Computed values

When a neutral Zn-site vacancy (V_Zn) (site 3 of 3) in cadmium zinc oxide CdZn5O6 in C2/m, monoclinic (24-atom cell) is calculated with PBEsol (remark: doubtful: the moment doesn't fit the electron count, so bands are partly filled on this k-mesh), the total spin magnetic moment of the cell is 1.539 μ_B and the largest single-site spin moment (m_max) is 0.125 μ_B.
When a neutral O vacancy in CrCdO6I in P312 (27-atom cell) is calculated with LDA (remark: not the ground state), the total spin magnetic moment of the cell is 8.959 μ_B and the largest single-site spin moment (m_max) is 2.875 μ_B.
We ran r2SCAN on Ir substituting for Co in Sr2CoTaO6 in Fm-3m (1 in 4) and found that its total spin magnetic moment of the cell is 12 μ_B and its largest single-site spin moment (m_max) is 3.020 μ_B.
We ran N12-SX on a neutral S vacancy (3-fold site) in Fe3S8 in R-3 (33-atom cell) (remark: doubtful) and found that its total spin magnetic moment of the cell is 4 μ_B and its largest single-site spin moment (m_max) is 0.802 μ_B.